Calculated properties

According to r²SCAN ΔSCF, interstitial tantalum in baddeleyite-type hafnium(IV) oxide (charge +3, atom: Hf with 7 O at 2.03 to 2.33 Å and 1 Ta at 2.52 Å, 2.5 Å from the defect) (remark: such values missed their lab check, which had only other elements; the ground state's spin is unsure; the frozen core may make Hf's shifts 10 to 20% too large) has an initial-state part of the Hf 4f shift (relative to the perfect crystal) of -0.27 eV.